Calculated properties

derived from HSE06, and from the study of doping limits (r2SCAN, against HSE06's band edges) run on O4SnTi (space group P-421m) finished: Fermi energy range ΔE_F between the two doping limits = 2.27 eV